* Fr2NaTlCl6 (Fm-3m), neutral Na-on-Tl antisite, 40-atom cell: vdW-DF-cx (remark: doubtful: the cell's symmetry or starting geometry may have kept it from a lower structure) net spin moment of the cell 1.986 μB, largest spin moment on one atom 0.189 μB